Calculated properties

PBEsol on r2SCAN geometries predicts that the C primary knock-on atom (PKA) in SiC in P63mc (4H polytype, on one of the polytype's inequivalent sites, bonded to 4 Si, 192-atom cell at 0 K, kicked along [0.45 0.55 -1 0.12], 26° from pointing at a bonded neighbour, on a line that passes 0.8 Å from the C atom 3.0 Å ahead, one trajectory after a recoil of 51.4 eV) (remark: not checked against measurements) has a total formation energy of the relaxed residual defects of 8.26 eV.

PBEsol on r2SCAN geometries predicts that the mean line of the regular O atoms 3 to 5.5 Å from the metal in the amorphous HfO2 in a stack of amorphous HfO2 between TiN(111) electrodes with 5.2 more O per nm² (remark: one small model of the interface; the stack has a lower, rebuilt form) has a 1σ site-to-site variation in initial-state ΔBE(O 1s) of 0.26 eV.